{"compound": "BaCrF6", "space_group": "R-3m, No. 166", "system": "alternating spin-up and spin-down (10-10) planes", "method": "hybrid DFT (HSE06)", "theoretical E_g [eV]": 3.16}
{"compound": "AlGa5N5As", "space_group": "P3m1", "system": "at 12 GPa", "method": "r²SCAN+rVV10", "lattice parameter along the a axis [Å]": 3.206, "cell length c [Å]": 16.17, "ρ_calc [g/cm^3]": 6.007, "⟨d_NN⟩ [Å]": 1.938, "smallest first-neighbour distance of aluminum [Å]": 1.837, "longest Al–neighbour distance in the first coordination sphere [Å]": 1.837}
{"compound": "Ag2AuCu5", "space_group": "Amm2", "system": "at 15 GPa", "method": "PET-OMat-S (machine-learned potential)", "cell volume per atom [Å^3/atom]": 12.8}
{"compound": "Mg2Ge3", "space_group": "C2/m, No. 12", "method": "DFT (r2SCAN)", "cell volume per atom [Å^3/atom]": 19.3}
{"compound": "Zr2TiMoSi4", "space_group": "Pm", "method": "MACE-MPA-0 (machine-learned potential)", "B_0 [GPa]": 155}
{"compound": "ZrAs2O6F2", "space_group": "P-3m1, No. 164", "method": "r²SCAN+D3(BJ)", "theoretical smallest valence-to-conduction band gap at the same k-point [eV]": 4.432}
{"compound": "Hg2Tl4SeS", "space_group": "P2/m", "method": "PBEsol+D3", "theoretical E_g [eV]": 0.00}
{"compound": "WCo4Rh4", "space_group": "Cm", "system": "+2% biaxial strain in the (100) plane", "method": "DFT-PBEsol", "longest Rh–neighbour distance in the first coordination sphere [Å]": 2.727, "relative change in the (100) interplanar spacing [%]": -1.192}
{"compound": "Sn2Pb3Si3", "space_group": "Amm2, No. 38", "method": "SevenNet-l3i5 (machine-learned potential)", "lowest q = 0 optical phonon frequency ν_opt (minus sign if imaginary) [cm⁻¹]": 22.03}
{"compound": "YTaNi2Sn2", "space_group": "R3m, No. 160", "method": "MACE-MPA-0 (machine-learned potential)", "arithmetic mean of the Voigt and Reuss shear moduli [GPa]": 54.44, "Young's modulus E in the Hill approximation [GPa]": 141.0, "elastic stiffness constant C11 [GPa]": 192.0, "elastic stiffness constant C12 [GPa]": 81.30, "elastic stiffness constant C13 [GPa]": 78.75, "elastic stiffness constant C33 [GPa]": 170.2}
{"compound": "CaRh3Ga2", "space_group": "P6/mmm", "method": "MS1", "cell volume per atom [Å^3/atom]": 17.1}
{"compound": "RuRh", "space_group": "P-3m1", "system": "+2% uniaxial strain along [11-20]", "method": "DFT-PBEsol", "density of states within about 0.2 eV of the Fermi energy [states/eV per atom]": 1.180, "strain energy [meV atom⁻¹]": 6.930, "tension-positive uniaxial stress [GPa]": 8.282}
{"compound": "C4H12Br4FeP", "space_group": "F-43m, No. 216", "method": "r²SCAN+D3(BJ)", "lattice parameter along the a axis [Å]": 11.00, "ρ_calc [g/cm^3]": 2.329, "⟨d_NN⟩ [Å]": 1.407, "smallest first-neighbour distance of iron [Å]": 2.346, "longest Fe–neighbour distance in the first coordination sphere [Å]": 2.346}
{"compound": "NbV4Co", "space_group": "F-43m, No. 216", "method": "GAM", "density of states within about 0.2 eV of the Fermi energy [states/eV per atom]": 1.051, "spin polarization near E_F [%]": 8.74, "maximum site-projected spin moment [Bohr magnetons]": 1.915}
{"compound": "Ti5Co7", "space_group": "P-3m1, No. 164", "method": "DFT-PBEsol", "lattice parameter along the a axis [Å]": 4.756, "cell length c [Å]": 7.486, "ρ_calc [g/cm^3]": 7.381, "⟨d_NN⟩ [Å]": 2.433}
{"compound": "In4GaN5", "space_group": "I4/m, No. 87", "system": "uniaxial [100] strain of -1.6%", "method": "hybrid DFT (HSE06)", "cell length c [Å]": 4.615, "ρ_calc [g/cm^3]": 8.399, "⟨d_NN⟩ [Å]": 2.195, "smallest first-neighbour distance of nitrogen [Å]": 2.127, "longest N–neighbour distance in the first coordination sphere [Å]": 2.412, "avg. transverse strain ε_T [%]": 0.507}